Crystal  Space group  Theory  Minimum optical phonon frequency ω$_{min}$ at the Γ point (imaginary modes negative) [1/cm]
C1 Hf1 Nb2  P6$_{3}$/mmc, hexagonal  PET-OMat-S (machine-learned potential)  28.81
A15 Mo3Si  Pm-3n  PET-OMAD-S (machine-learned potential)  148.6